First-principles data

When the (100) surface of Co3Cu4 (I4mm) (5.0 Å film) is calculated with r2SCAN (remark: doubtful: the cells may differ in a second way, such as a distortion that only some of them made, so their differences needn't come from the stated change), the average distance from each atom to its closest neighbor is 2.395 angstrom, the geometric slab thickness excluding atomic radii is 4.492 angstrom and the shortest interatomic distance d<sub>min</sub> is 2.223 angstrom.
When neutral tantalum on the tellurium site (next to 3 Cu and 1 Ta) in Cu<sub>6</sub>TaVTe<sub>8</sub> (copper tantalum vanadium telluride) (P-4m2, No. 115) (32-atom simulation cell, with respect to the elemental phases) is calculated with PBEsol, the ΔE<sub>f</sub> is 5.23 eV.
When Cs2KIrH6 (Fm-3m) is calculated with PBEsol, the average electron effective mass is 0.84 m_0.
We ran r2SCAN on MoPd7Rh (Fmm2) and found that its average distance from Rh to its 12 nearest neighbors is 2.735 angstrom.
When a film, in (110) orientation, of intermetallic ZrAg<sub>4</sub> (parent-cubic {210} orientation, thickness of about 14 Å, with replacement of the outermost silver by zinc) is calculated with vdW-DF-cx, the density of states within about 0.2 eV of the Fermi energy is 0.347 states/eV per atom.
We ran r2SCAN on Sn2Ge7Si3 (Cm) and found that its ΔH<sub>f</sub> is 0.10 eV/atom.
When CaZrIr2Al (I-4m2) is calculated with HSE06 (remark: doubtful: it includes the strain energy of another functional's geometry), the ΔH<sub>f</sub> is -0.81 eV/atom.
We ran r2SCAN on Ga<sub>3</sub>AlPAs<sub>3</sub> (Pmm2, No. 25) and found that its a-axis length is 3.971 angstrom, its cell length b is 3.972 angstrom, its c is 11.23 angstrom, its mass density is 4.612 g cm⁻³, its average distance from each atom to its closest neighbor is 2.424 angstrom and its average distance from Ga to its 4 nearest neighbors is 2.437 angstrom.
We ran r2SCAN on intermetallic RuFe<sub>2</sub>Al<sub>3</sub> (110) (P4/mmm, No. 123) (film thickness 6.2 Å) and found that its vacuum work function is 4.71 eV.
We ran HISS+SOC on KBrF<sub>6</sub> (11-20) (R-3m, No. 166) (film thickness 7.7 Å) and found that its ionization potential (IP) is 9.56 eV.
We ran r2SCAN on Au substituting for W in WRh3 (P63/mmc) (1 in 6) and found that its a-axis length is 5.470 angstrom, its c is 4.369 angstrom, its average nearest-neighbor distance at the 12-coordinate dopant site is 2.759 angstrom and its ΔV<sub>atom</sub>/V<sub>atom</sub> is 0.791 %.
When Ta<sub>3</sub>V<sub>2</sub>S<sub>8</sub> (tantalum vanadium sulfide) (C2/m, No. 12) is calculated with PBEsol, the net magnetic moment μ is 0.08 μB per atom.
When a boron atom occupying a carbon lattice site (next to 4 W) in W<sub>2</sub>TiSiC<sub>4</sub> (P3m1, No. 156) (on 1 of 16 sublattice sites) is calculated with SG4 (remark: doubtful: the average over energy may be far from the value at the Fermi level itself, and can even change the other way), the density of states within about 0.4 eV of the Fermi energy is 0.396 states/eV per atom.
When a neutral vacancy on the vanadium sublattice in intermetallic TaVRh<sub>6</sub> (P4/mmm, No. 123) (32-atom simulation cell, with respect to the elemental phases) is calculated with PBEsol, the ΔE<sub>f</sub> is 3.60 eV.
We ran TASK on a sheet of Mg2BrI3 (Pm) (1 layer) and found that its reciprocal of the direction-averaged inverse hole effective mass is 0.547 m_0.
We ran r2SCAN on an aluminum atom occupying a gallium lattice site (site 1 of 2) in intermetallic Sr<sub>2</sub>AgGa<sub>3</sub> (Fmmm, No. 69) (on 1 of 18 sublattice sites) and found that its a-axis length is 8.701 angstrom, its cell length b is 9.075 angstrom, its c is 15.66 angstrom, its average nearest-neighbor distance at the 3-coordinate dopant site is 2.569 angstrom and its ΔV<sub>atom</sub>/V<sub>atom</sub> is 0.336 %.
When a (11-20)-oriented surface of BaAgP (barium silver phosphide) (P6<sub>3</sub>/mmc, No. 194) (film thickness 4.4 Å) is calculated with r2SCAN, the ionization potential (IP) is 3.18 eV.
We ran HSE06 on a germanium atom occupying a gallium lattice site (site 5 of 5) in Ga<sub>5</sub>Al<sub>2</sub>Sb<sub>7</sub> (gallium aluminum antimonide) (Cm, No. 8) (on 1 of 15 sublattice sites) and found that its computed largest energy gap near the Fermi level is 0.442 eV and its computed gap between the highest occupied and lowest unoccupied levels is 0.000 eV.
We ran PBEsol on Cd<sub>2</sub>Mg<sub>3</sub>ZnO<sub>6</sub> (cadmium magnesium zinc oxide) (Cm, No. 8) and found that its ΔH<sub>f</sub> is -1.93 eV/atom.
We ran PBEsol on Hf<sub>6</sub>AlAs<sub>2</sub> (hafnium aluminum arsenide) (P-62m, No. 189) and found that its elastic Debye temperature θ<sub>D</sub> is 306.0 K.
When a two-dimensional (2D) nanosheet of Hf<sub>2</sub>ZrSe<sub>6</sub> (hafnium zirconium selenide) (C2/m, No. 12) (number of layers: 2) is calculated with r²SCAN+D3(BJ), the cleaving energy is 0.35 J m⁻².
When the (010) surface of IrIn (C2/m) (8.9 Å film) is calculated with r2SCAN, the vacuum work function is 4.67 eV.
We ran AM05 on intermetallic Ru<sub>4</sub>Rh<sub>3</sub>Co<sub>5</sub> (P3m1, No. 156) (remark: doubtful) and found that its density of states within about 0.4 eV of the Fermi energy is 1.264 states/eV per atom, its spin polarisation of the electronic states near the Fermi level is -2.51 % and its highest spin moment of any atom is 1.726 Bohr magnetons.
When Zn substituting for Ge in Mg2Co2Ge (C2/m) (1 in 6) is calculated with PBEsol, the density of states within about 0.4 eV of the Fermi energy is 0.590 states/eV per atom.
We ran HSE06 on a neutral Te vacancy (site 2 of 2) in Zn5S3Te2 (Cm) (30-atom cell, from the pure elements) and found that its ΔE<sub>f</sub> is 2.58 eV.
We ran LDA on Fe5Rh3 (Im-3m) and found that its longitudinal acoustic velocity (polycrystalline average) is 5.930 km s⁻¹, its isotropic aggregate V<sub>S</sub> is 3.068 km s⁻¹ and its elastic Debye temperature θ<sub>D</sub> is 444.1 K.
We ran r2SCAN on a zinc atom occupying a thallium lattice site in BaTlAs (barium thallium arsenide) (P3m1, No. 156) (on 1 of 9 sublattice sites) and found that its ΔE<sub>sub</sub> is 0.69 eV.
When a zinc atom occupying a boron lattice site in CrGaB<sub>2</sub>O<sub>6</sub> (R-3, No. 148) (on 1 of 8 sublattice sites) is calculated with HSE06, the computed largest energy gap near the Fermi level is 3.672 eV, the computed gap between the highest occupied and lowest unoccupied levels is 0.444 eV, the net spin magnetization integrated over the cell is 11 Bohr magnetons and the highest spin moment of any atom is 2.880 Bohr magnetons.
When a (100)-oriented surface of SrGaN (strontium gallium nitride) (P4/nmm, No. 129) (film thickness 5.7 Å) is calculated with r2SCAN, the average distance from each atom to its closest neighbor is 2.045 angstrom, the geometric slab thickness excluding atomic radii is 4.237 angstrom and the shortest interatomic distance d<sub>min</sub> is 1.796 angstrom.
When ZnSnO<sub>3</sub> (zinc tin oxide) (Pnc2, No. 30) is calculated with r2SCAN, the reciprocal of the direction-averaged inverse hole effective mass is 1.575 m_0.
When intermetallic Au<sub>2</sub>AgIn (100) (I-4m2, No. 119) (film thickness 6.1 Å) is calculated with PBEsol, the vacuum work function is 4.55 eV.
When stannite Ag<sub>2</sub>ZnSnTe<sub>4</sub> is calculated with r2SCAN, the computed gap between the highest occupied and lowest unoccupied levels is 0.000 eV.